{"formula": "Ru2As3", "sg": "C2/m", "xc": "DFT-HSE06", "calculated band gap E_g [eV]": 0.00}
{"formula": "Fe₂Al", "sg": "I4/mmm, no. 139", "xc": "DFT-r2SCAN", "elastic modulus c11 [GPa]": 193, "elastic modulus c12 [GPa]": 143, "elastic modulus c13 [GPa]": 111, "elastic modulus c33 [GPa]": 228, "elastic modulus c44 [GPa]": 112, "elastic modulus c66 [GPa]": 112}
{"formula": "C₁₂H₄₀As₂Mn₃N₈S₈", "sg": "P1̄, no. 2", "xc": "r²SCAN+rVV10 shifted to the HSE06 gap", "n(0)": 1.86, "optical permittivity ε_opt": 3.46, "optical constant n at 589 nm": 1.92, "long-wavelength birefringence": 0.056, "optical birefringence at 589 nm": 0.079, "direct-transition absorption onset at α = 1 × 10⁴ cm⁻¹ [eV]": 3.06}
{"formula": "Ca₂Au₆Ge", "sg": "Fm3̄m, no. 225", "xc": "DFT-r2SCAN", "average net Bader charge per Ca atom [e]": 1.50, "average net Bader charge per Au atom [e]": -0.61, "average net Bader charge per Ge atom [e]": 0.64}